[r2SCAN + a Boltzmann-Landauer line model] polycrystalline C11b MoSi2 interconnect line with a 0.5 nm nonconducting liner, depth-to-width ratio 2, at 295 K, specularity p = 0, grain length equal to conductor width (remark: not checked against measurements; some of the line model's inputs missed their lab checks; the comparison may favor copper; the grain boundaries' resistance may depend on the cell; the grain boundaries' resistance may not be converged): R_line/R_Cu (2 nm liner) in a 10 nm wide trench = 21.3, R_line/R_Cu (2 nm liner) in a 20 nm wide trench = 28.7, R_line/R_Cu (2 nm liner) in a 50 nm wide trench = 26.4
[r2SCAN + a Boltzmann-Landauer line model] polycrystalline fluorite NiSi2 interconnect line with no liner, depth-to-width ratio 2, at 295 K, specularity p = 0, grain length equal to conductor width (remark: not checked against measurements; some of the line model's inputs missed their lab checks; the comparison may favor copper; the grain boundaries' resistance may not be converged): R_line/R_Cu (2 nm liner) in a 10 nm wide trench = 2.85, R_line/R_Cu (2 nm liner) in a 20 nm wide trench = 4.90, R_line/R_Cu (2 nm liner) in a 50 nm wide trench = 6.32